DFT results

crystal	space group	system	method	volume [Å³/atom]
Ti2CrCoPt2Al2	Pmmm	+1.5% uniaxial strain along [100]	GGA-PBEsol	13.6